Computed values

crystal	space group	system	theory	surface energy γ [J m⁻²]
FeCoNiAl intermetallic	#99	(110) facet, 8.1 Å film	PET-OMat-S (machine-learned potential)	1.82